DFT-r2SCAN predicts that Sc4CSe2S (space group I-4m2) has a density of states within about 0.4 eV of the Fermi level of 0.385 states/eV per atom. HSE03 predicts that a substitutional Zn impurity at the Al site (Zn_Al) in AlY2Mg (space group P4/mmm) (1 in 8) has a density of states within about 0.4 eV of the Fermi level of 0.631 states/eV per atom. BEEF-vdW predicts that a neutral Ge-on-Ni antisite (site 2 of 4) in Ti5Ni5Ge6 (space group Pm) (32-atom cell) has a density of states within about 0.4 eV of the Fermi level of 0.622 states/eV per atom. DFT-PBEsol gives NiPt2PdGe2 (space group P3m1) a density of states within about 0.4 eV of the Fermi level of 0.371 states/eV per atom.